DFT-PBEsol gives rock-salt TiN (Fm-3m) a ΔH_f of -1.96 eV atom⁻¹. Experiment gives it a formation enthalpy of -337.86 kJ/mol (298 K).
DFT-r2SCAN predicts that ZnHgCdTe3 (Imm2) has a ΔH_f of -0.43 eV atom⁻¹.
DFT-PBEsol gives Al2Ga2HgCdTe8 (C2) a ΔH_f of -0.34 eV atom⁻¹.
PET-MAD-S 1.6+D3(BJ) (machine-learned potential) predicts that SrBaH3NSe6 (P-62c) has a ΔH_f of -0.59 eV atom⁻¹.